First-principles data

Crystal & Space group & Method & Result \\
\hline
SnLa2Se4 & C2/m & r2SCAN+rVV10 & distance to the next valence band 1.00 eV \\
Ba19In9N9 & C2/m & r2SCAN+rVV10 & mean Bader basin volume (Ba) 30.1 Å³; mean Bader basin volume (In) 42.6 Å³; mean Bader basin volume (N) 19.5 Å³ \\
Ca2H3I & P-3m1 & r2SCAN shifted to the HSE06 gap & calculated onset above band gap 0.80 eV; onset of direct absorption at 10 per μm 3.42 eV; direct absorption at 589 nm 0.00 per μm; efficiency of an ideal solar cell 0.5 μm thick by direct absorption 2.1 % \\
NpCe2Li3Se6 & C2/m & r2SCAN shifted to the HSE06 gap & calculated onset above band gap 0.14 eV; onset of direct absorption at 10 per μm 2.75 eV; direct absorption at 589 nm 0.31 per μm; efficiency of an ideal solar cell 0.5 μm thick by direct absorption 15.2 % \\
K2CdZnCl6 & R-3 & r2SCAN+rVV10 & mean Bader basin volume (K) 21.5 Å³; mean Bader basin volume (Cd) 15.4 Å³; mean Bader basin volume (Zn) 10.2 Å³; mean Bader basin volume (Cl) 29.6 Å³ \\
CuGdSrSe2S & Cmcm & DFT-r2SCAN & mean Bader basin volume (Sr) 19.2 Å³; mean Bader basin volume (Gd) 16.6 Å³; mean Bader basin volume (Cu) 14.2 Å³; mean Bader basin volume (Se) 32.6 Å³; mean Bader basin volume (S) 26.6 Å³ \\
V2O3F3 & P1 & DFT-HSE06 & calculated band gap 2.85 eV \\
UAc2Sr3P6 & C2/m & r2SCAN+rVV10 & electron density of states mass 12 m_e; effective density of conduction states at 300 K 1e+21 per cm³; distance to the next conduction band 0.11 eV; hole mass 1.5 m_e; hole density of states mass 3.7 m_e; effective density of valence states at 300 K 1.8e+20 per cm³ \\
BiSn4Te2Se & P2/m & r2SCAN+rVV10 & electrons per atom (filled shells, Sn 5p) 2.0; electrons per atom (filled shells, Te 5s) 1.8; band centre from the Fermi level (filled shells, Te 5s) -11.48 eV; electrons per atom (filled shells, Te 5p) 4.3; band centre from the Fermi level (filled shells, Te 5p) -3.03 eV; electrons per atom (filled shells, Se 4p) 4.5 \\
TaZrO4 & I4_1md & DFT-r2SCAN & calculated band gap 0.14 eV \\
InMg3Ca2 & R-3m & DFT-r2SCAN & mean Bader charge (Ca) 1.27 e; mean Bader charge (In) -2.64 e \\
C18H16N2O2S2 & P-1 & r2SCAN+rVV10 & electrons per atom (filled shells, N 2p) 3.7; band centre from the valence band top (filled shells, N 2p) -3.23 eV; electrons per atom (filled shells, S 3p) 3.8; band centre from the valence band top (filled shells, S 3p) -2.92 eV \\
Nb2Mg2O7 & C2/m & DFT-r2SCAN & electron effective mass 2.40 m_e \\
Hf2Ti4In2C & Immm & DFT-r2SCAN & volume 17.7 Å³/atom \\
Zn3V2O18P4 & Fmm2 & DFT-r2SCAN & mean Bader charge (Zn) 1.46 e; mean Bader charge (V) 2.34 e; mean Bader charge (P) 3.89 e; mean Bader charge (O) -1.37 e \\
ScO6P & P2_1/c & r2SCAN shifted to the HSE06 gap & refractive index at long wavelengths 1.52; electronic permittivity 2.31; refractive index at 589 nm 1.54; birefringence at long wavelengths 0.060; birefringence at 589 nm 0.062; Abbe number 41 \\